## trigonal Ni₃Ru₅(112̄0) slab (No. 156), 4.0 Å slab
DFT (PBEsol) results
mean nearest-neighbor separation: 2.386 Å
z_max − z_min of the slab's atomic positions: 2.493 Å
minimum distance between any two atoms: 2.265 Å

## tetragonal Cu₂LaP₂(100) slab (No. 139), 5.8 Å slab
r2SCAN meta-GGA results
mean nearest-neighbor separation: 2.409 Å
z_max − z_min of the slab's atomic positions: 4.123 Å
minimum distance between any two atoms: 2.207 Å

## tetragonal AgCaSr(100) slab (No. 107), 9.5 Å slab
r2SCAN meta-GGA results
mean nearest-neighbor separation: 3.180 Å
z_max − z_min of the slab's atomic positions: 7.780 Å
minimum distance between any two atoms: 3.041 Å

## Ca4Sb2N, (100) film, about 10 Å thick (on the ordered crystal's own axes), with Sr for the outermost Ca
DFT (PBEsol) results
mean nearest-neighbor separation: 2.632 Å
vertical height h between the lowest and highest atoms: 8.019 Å
substituent–host nearest-neighbor distance in the film: 2.564 Å